Calculated properties

r²SCAN+rVV10 predicts that melt-quenched amorphous Ti/La-doped Nb2O5 (11 cation % Ti and 7 cation % La) (remark: a learned potential made the glass) has a mean coordination of the cations of 5.651, a mean bond length of 2.002 Å and a formation energy of -2.948 eV/atom.

r²SCAN+rVV10 predicts that melt-quenched amorphous Nb13.2W8.2La5Ti2.9O70.8 (remark: a learned potential made the glass) has a mean coordination of the cations of 5.569, a mean bond length of 2.038 Å and a formation energy of -2.825 eV/atom.